Crystal & Space group & Method & Resistivity × MFP, worst axis [×10⁻¹⁶ Ω m²] & Spin polarisation of the current [%] \\
\hline
CoNi3Pd & P21/m & r²SCAN & 12.0 & 66 \\